DFT results

compound, case, method, remark, transition level above valence band of orthorhombic Hf0.5Zr0.5O2 (+1/0) [eV]
near-interface V_O–N defect in the o-Hf0.5Zr0.5O2(100)/a-Al2O3 stack, 0.7 Å into the a-Al2O3 from interface 1, r²SCAN, one site in one model; a metastable level in HSE06; the defect moves or rebonds away from this site; includes a wider rearrangement of the stack; the same calculation in HSE06 missed its lab check, 2.00